Computed values

YPtSb (space group F-43m) | HSE06 | formation energy -1.43 eV per atom